First-principles data

PtNi3 in No. 139, (100)-oriented surface, 3.6 Å thick layer
functional: HSE06 hybrid DFT
remark: doubtful: the cells may be in different spin or electronic states, so their differences needn't come from the stated change
net magnetic moment: 0.82 μB per atom

Sr3MnN3 in No. 176, (0001)-oriented surface, 5.2 Å thick layer
functional: HSE06 hybrid DFT
net magnetic moment: 0.14 μB per atom

NdIrSi3 in No. 107
functional: HISS
net magnetic moment: 0.60 μB per atom

NbFeGe in No. 62, (001)-oriented surface, 10.5 Å thick layer
functional: r²SCAN+rVV10
net magnetic moment: 0.88 μB per atom

MnCoFe2Pt4Pd2Ni2 in No. 6
functional: HSE06 hybrid DFT
net magnetic moment: 1.41 μB per atom

Ni5Si in No. 59
functional: r²SCAN+rVV10
net magnetic moment: 0.27 μB per atom

ZrMnCu4 in No. 216
functional: r2SCAN meta-GGA
net magnetic moment: 0.64 μB per atom

YVGe in No. 129, (001)-oriented surface, 7.6 Å thick layer
functional: r²SCAN+D3(BJ)
net magnetic moment: 0.04 μB per atom

VSn2, (0001) thin film, around 7 angstroms thick, outermost tin swapped out for lead
functional: TASK
net magnetic moment: 1.17 μB per atom

Zr3Mn2Zn in No. 123, (110)-oriented surface, 9.0 Å thick layer
functional: MS1
net magnetic moment: 0.43 μB per atom

Cs2PuO2Cl4 in No. 12
functional: vdW-DF2
net magnetic moment: 0.22 μB per atom

Pt5PdCo4Ni2 in No. 44
functional: r²SCAN+rVV10
net magnetic moment: 1.05 μB per atom